{"formula": "Ge3IrPt5", "sg": "No. 38", "xc": "PET-OMat-S (machine-learned potential)", "atomic volume [Å3/atom]": 15.8}